First-principles data

Rb6OSeF2 (space group R-3)
functional: DFT (r2SCAN)
formation enthalpy: -1.79 eV/atom

LiC2 (space group P6/mmm)
functional: DFT (r2SCAN)
formation enthalpy: 0.15 eV/atom

Tl2Si2O7 (space group C2/m)
functional: hybrid DFT (HSE06)
formation enthalpy: -1.85 eV/atom

Zn9In(CN2)10 (space group P1)
functional: DFT (r2SCAN)
formation enthalpy: -0.12 eV/atom